First-principles data

According to r²SCAN ΔSCF on HSE06 geometries, an N atom (bonded to 1 H at 1.01 Å, 1 Al at 1.89 Å and 2 Ga at 1.93 to 1.95 Å; 1.0 Å into the Al0.25Ga0.75N from the interface at the N face (000-1) of Al0.25Ga0.75N) in a stack of Si3N4 on the polar planes of Al0.25Ga0.75N (remark: atoms' shifts narrowly missed their lab check; one small model of the interface) has a core-level N 1s binding-energy shift (relative to the mean line inside the Al0.25Ga0.75N) of 0.86 eV.
According to r²SCAN ΔSCF on r²SCAN+rVV10 geometries, an N atom (in C8H24N4Ta; bonded to 2 C and Ta, and to Ru of the surface; one of 3 alike) of the adsorbed product of the step Ta(NMe2)5 → Ta(NMe2)4* + NMe2* on clean Ru(0001) surface (areal coverage of 0.99 per square nanometer) (remark: not checked against measurements; the product may have lower forms) has a core-level N 1s binding-energy shift (relative to N bonded to 2 C and Ta in gaseous Ta(NMe2)5, the mean over its unlike such atoms, after adding the adsorbate-free surface's work function) of 1.25 eV, an initial-state part of the N 1s shift (relative to N bonded to 2 C and Ta in gaseous Ta(NMe2)5, the mean over its unlike such atoms, after adding the adsorbate-free surface's work function) of 3.41 eV and a final-state (screening) part of the N 1s shift (relative to N bonded to 2 C and Ta in gaseous Ta(NMe2)5, the mean over its unlike such atoms, after adding the adsorbate-free surface's work function) of -2.16 eV.
According to PBEsol ΔSCF on r²SCAN+rVV10 geometries, an N atom (in NH2; bonded to 2 H, and to 2 Ir of the surface; one of 2 alike) of the adsorbed product of the step N2H4 → NH2* + NH2* (N2H4 dissociates at its N-N bond) on clean Ir(111) surface (areal coverage of 0.98 per square nanometer) (remark: not checked against measurements; the product may have lower forms) has a core-level N 1s binding-energy shift (relative to N bonded to 2 H and N in gaseous N2H4, after adding the adsorbate-free surface's work function) of -1.61 eV.
According to r²SCAN ΔSCF, the complex formed by a sulfur atom occupying an oxygen lattice site and a nitrogen atom occupying an oxygen lattice site (S_O–N_O) in monoclinic HfO2 (charge +1, on the O site with 3 Hf at 2.04 to 2.14 Å, atom: N with 1 S at 1.72 Å and 3 Hf at 2.11 to 2.22 Å, part of the defect) (remark: such values missed their lab check) has a core-level N 1s binding-energy shift (relative to N on O's site at charge -1) of 1.96 eV, an initial-state part of the N 1s shift (relative to N on O's site at charge -1) of 1.80 eV and a final-state (screening) part of the N 1s shift (relative to N on O's site at charge -1) of 0.16 eV.
According to PBEsol ΔSCF on r²SCAN+rVV10 geometries, an N atom (bonded to H and 2 C, and to Si of the surface) of intact adsorbed HNMe2 on bare NiSi(010), in the setting Pnma, whose b is the shortest axis (coverage 0.89 per nm²) (remark: not checked against measurements; the thin slab distorts; the surface is metastable, as it has a lower form) has a core-level N 1s binding-energy shift (relative to N bonded to H and 2 C in gaseous HNMe2, after adding the adsorbate-free surface's work function) of 0.82 eV.
According to HSE06 ΔSCF on r²SCAN+rVV10 geometries, an N atom (bonded to 2 C and Si, and to Si of the surface) of intact adsorbed SiMe3(NMe2) on dried amorphous SiO2 surface with strained, exposed Si and a free OH density of 1.4 nm⁻² (areal coverage of 0.69 per square nanometer) (remark: not checked against measurements; one small patch, and a learned potential made the glass; the surface is metastable, as it has a lower form) has a core-level N 1s binding-energy shift (relative to N bonded to 2 C and Si in gaseous SiMe3(NMe2)) of 2.45 eV.
At the PBEsol ΔSCF on r²SCAN geometries level, the complex formed by hydrogen in an interstitial position and a sulfur atom occupying a nitrogen lattice site (H_i–S_N) in wurtzite GaN (P63mc) (charge 0, atom: N with 4 Ga at 1.91 to 1.97 Å, 2.4 Å from the defect) (remark: such values missed their lab check) shows a core-level N 1s binding-energy shift (relative to the perfect crystal) of -0.37 eV.
At the RPBE ΔSCF on r²SCAN+rVV10 geometries level, an N atom (in C2H8N, which has no bond to the surface; bonded to 2 H and 2 C; donating 2 H bonds to O) of reacted HNMe2 (turned into C2H8N (with H from the slab, with no bond to the surface)) on O-terminated TiN(111) (1 ML of O on the sites of the next N layer, with H on one third of the O atoms) (areal coverage of 1.08 per square nanometer) (remark: not checked against measurements; an idealized termination; other products may be lower; the hole is probably overscreened in this small cell; a charge-transfer final state, so the main line may lie higher) shows a core-level N 1s binding-energy shift (relative to N bonded to H and 2 C in gaseous HNMe2, after adding the adsorbate-free surface's work function) of 1.07 eV.
At the HSE06 ΔSCF on r²SCAN geometries level, the complex formed by hydrogen in an interstitial position and a carbon atom occupying a nitrogen lattice site (H_i–C_N) in cubic BN (charge 0, atom: N with 4 B at 1.55 to 1.58 Å, 1.9 Å from the defect) (remark: such values missed their lab check) shows a core-level N 1s binding-energy shift (relative to the perfect crystal) of 0.08 eV.
At the PBEsol ΔSCF on r²SCAN geometries level, the complex formed by a nitrogen atom occupying an oxygen lattice site and a gallium atom occupying a zinc lattice site (N_O–Ga_Zn) in wurtzite ZnO (charge 0, atom: N with 1 Ga at 1.84 Å and 3 Zn at 1.94 to 1.95 Å, part of the defect) (remark: such values missed their lab check) shows a core-level N 1s binding-energy shift (relative to N on O's site at charge -1) of 0.95 eV.
At the RPBE ΔSCF on r²SCAN+rVV10 geometries level, an N atom (in C6H18HfN3; bonded to 2 C and Hf) of the adsorbed product of the step Hf(NMe2)4 → Hf(NMe2)3* + NMe2* on bare Mo(110) (coverage 0.89 per nm²) (remark: not checked against measurements; the product may have lower forms; the hole is probably overscreened in this small cell; a charge-transfer final state, so the main line may lie higher) shows a core-level N 1s binding-energy shift (relative to N bonded to 2 C and Hf in gaseous Hf(NMe2)4, after adding the adsorbate-free surface's work function) of -0.25 eV.
At the r²SCAN ΔSCF on r²SCAN+rVV10 geometries level, an N atom (bonded to 2 C and Hf; accepting an H bond from O; one of 2 alike) of intact adsorbed Hf(NMe2)4 on amorphous InGaZnO4 with 6.9 OH groups/nm² (areal coverage of 0.86 per square nanometer) (remark: not checked against measurements; one small patch, and a learned potential made the glass; the surface is metastable, as it has a lower form) shows a core-level N 1s binding-energy shift (relative to N bonded to 2 C and Hf in gaseous Hf(NMe2)4) of -0.46 eV, an initial-state part of the N 1s shift (relative to N bonded to 2 C and Hf in gaseous Hf(NMe2)4) of 0.59 eV and a final-state (screening) part of the N 1s shift (relative to N bonded to 2 C and Hf in gaseous Hf(NMe2)4) of -1.05 eV.
According to HSE06 ΔSCF on r²SCAN+rVV10 geometries, an N atom (in C4H15HfN4; bonded to H, N and Hf; accepting an H bond from N) of the adsorbed product of the step N-Hf(NMe2)3* + N2H4 → N-Hf(NMe2)2(NHNH2)* + HNMe2 (earlier: Hf(NMe2)4 binds at N-H and loses NMe2 as HNMe2) on (0001)-oriented β-Si3N4 with surface concentrations of 6.0 × 10¹⁴ NH2/cm² and 6.0 × 10¹⁴ NH/cm² (areal coverage of 0.67 per square nanometer) (remark: not checked against measurements; the product may have lower forms) has a core-level N 1s binding-energy shift (relative to N bonded to 2 H and N in gaseous N2H4) of -3.96 eV.
At the HSE06 ΔSCF level, an N atom (bonded to 3 Si at 1.67 to 1.84 Å; 1.8 Å from the defect's centre; 1.8 Å into the amorphous Si3N4 from the interface) at a Si dangling bond (backed by two N and one O) (charge 0; spin moment 1 μB; 0.7 Å into the amorphous Si3N4 from the interface) in a stack of SiO2-covered Si3N4 (remark: atoms' shifts narrowly missed their lab check; one small model of the interface; the mean of any spin-split line) shows a core-level N 1s binding-energy shift (relative to the mean line inside the amorphous Si3N4 without the defect) of 0.12 eV.
At the HSE06 ΔSCF on r²SCAN+rVV10 geometries level, an N atom (bonded to 2 C and Hf) of intact adsorbed Hf(NEtMe)4 on bare α-Al2O3(0001) (coverage 0.73 per nm²) (remark: not checked against measurements) shows a core-level N 1s binding-energy shift (relative to N bonded to 2 C and Hf in gaseous Hf(NEtMe)4) of -0.23 eV.
At the HSE06 ΔSCF on r²SCAN+rVV10 geometries level, an N atom (in C12H33HfN4; bonded to H, 2 C and Hf; donating an H bond to O) of reacted Hf(NEtMe)4 (turned into C12H33HfN4 (with H from the slab, on O and Zr)) on hydroxylated monoclinic ZrO2(-111) surface (4.5 bridging OH/nm²) (areal coverage of 0.75 per square nanometer) (remark: not checked against measurements; other products may be lower) shows a core-level N 1s binding-energy shift (relative to N bonded to 2 C and Hf in gaseous Hf(NEtMe)4) of 1.10 eV.